Simulation summary

binary-encounter-Bethe (BEB) theory on G0W0 levels//ωB97X-D3(BJ) run on gaseous Mn(EtCp), name: (ethylcyclopentadienyl)manganese (remark: not checked against measurements) finished: electron-impact total ionization cross section (TICS) at 8 eV = 0.270 Å², electron-impact total ionization cross section (TICS) at 10 eV = 1.29 Å², electron-impact total ionization cross section (TICS) at 12 eV = 2.35 Å², electron-impact total ionization cross section (TICS) at 15 eV = 4.73 Å², electron-impact total ionization cross section (TICS) at 20 eV = 9.25 Å², electron-impact total ionization cross section (TICS) at 30 eV = 15.7 Å²
binary-encounter-Bethe (BEB) theory on G0W0 levels//ωB97X-D3(BJ) run on gaseous Fe(O2CH), name: (formato)iron (remark: not checked against measurements; a ground state's spin is unsure) finished: electron-impact total ionization cross section (TICS) at 8 eV = 0.0483 Å², electron-impact total ionization cross section (TICS) at 10 eV = 0.380 Å², electron-impact total ionization cross section (TICS) at 12 eV = 0.745 Å², electron-impact total ionization cross section (TICS) at 15 eV = 1.60 Å², electron-impact total ionization cross section (TICS) at 20 eV = 3.20 Å², electron-impact total ionization cross section (TICS) at 30 eV = 5.64 Å²
binary-encounter-Bethe (BEB) theory on G0W0 levels//ωB97X-D3(BJ) run on gaseous AlMe(SH), name: methyl(sulfanyl)aluminium (remark: not checked against measurements) finished: electron-impact total ionization cross section (TICS) at 8 eV = 0.0294 Å², electron-impact total ionization cross section (TICS) at 10 eV = 0.408 Å², electron-impact total ionization cross section (TICS) at 12 eV = 1.28 Å², electron-impact total ionization cross section (TICS) at 15 eV = 2.95 Å², electron-impact total ionization cross section (TICS) at 20 eV = 5.81 Å², electron-impact total ionization cross section (TICS) at 30 eV = 9.20 Å²
binary-encounter-Bethe (BEB) theory on G0W0 levels//ωB97X-D3(BJ) run on gaseous Cr(CO)5(OH2), name: aquapentacarbonylchromium (remark: not checked against measurements) finished: electron-impact total ionization cross section (TICS) at 8 eV = 0.146 Å², electron-impact total ionization cross section (TICS) at 10 eV = 0.842 Å², electron-impact total ionization cross section (TICS) at 12 eV = 1.49 Å², electron-impact total ionization cross section (TICS) at 15 eV = 2.52 Å², electron-impact total ionization cross section (TICS) at 20 eV = 6.41 Å², electron-impact total ionization cross section (TICS) at 30 eV = 13.2 Å²
binary-encounter-Bethe (BEB) theory on G0W0 levels//ωB97X-D3(BJ) run on gaseous In(NH2)2, name: diamidoindium (remark: not checked against measurements) finished: electron-impact total ionization cross section (TICS) at 8 eV = 0.0310 Å², electron-impact total ionization cross section (TICS) at 10 eV = 0.416 Å², electron-impact total ionization cross section (TICS) at 12 eV = 1.20 Å², electron-impact total ionization cross section (TICS) at 15 eV = 2.47 Å², electron-impact total ionization cross section (TICS) at 20 eV = 4.60 Å², electron-impact total ionization cross section (TICS) at 30 eV = 7.47 Å²
binary-encounter-Bethe (BEB) theory on G0W0 levels//ωB97X-D3(BJ) run on gaseous SiF(NMe2)2, name: bis(dimethylamido)fluorosilicon (remark: not checked against measurements) finished: electron-impact total ionization cross section (TICS) at 8 eV = 0.0387 Å², electron-impact total ionization cross section (TICS) at 10 eV = 0.505 Å², electron-impact total ionization cross section (TICS) at 12 eV = 1.29 Å², electron-impact total ionization cross section (TICS) at 15 eV = 2.91 Å², electron-impact total ionization cross section (TICS) at 20 eV = 7.29 Å², electron-impact total ionization cross section (TICS) at 30 eV = 14.0 Å²
binary-encounter-Bethe (BEB) theory on G0W0 levels//ωB97X-D3(BJ) run on gaseous Cr(CO)4(CNMe), name: tetracarbonyl(methyl isocyanide)chromium (remark: not checked against measurements) finished: electron-impact total ionization cross section (TICS) at 8 eV = 0.294 Å², electron-impact total ionization cross section (TICS) at 10 eV = 1.06 Å², electron-impact total ionization cross section (TICS) at 12 eV = 1.76 Å², electron-impact total ionization cross section (TICS) at 15 eV = 3.16 Å², electron-impact total ionization cross section (TICS) at 20 eV = 7.61 Å², electron-impact total ionization cross section (TICS) at 30 eV = 14.8 Å²
binary-encounter-Bethe (BEB) theory on Hartree-Fock orbitals with an ωB97M-V threshold run on gaseous SbMe2(NEtMe), name: (ethylmethylamido)dimethylantimony (remark: not checked against measurements) finished: electron-impact total ionization cross section (TICS) at 8 eV = 0.0517 Å², electron-impact total ionization cross section (TICS) at 10 eV = 0.772 Å², electron-impact total ionization cross section (TICS) at 12 eV = 1.72 Å², electron-impact total ionization cross section (TICS) at 15 eV = 3.62 Å², electron-impact total ionization cross section (TICS) at 20 eV = 8.28 Å², electron-impact total ionization cross section (TICS) at 30 eV = 14.9 Å²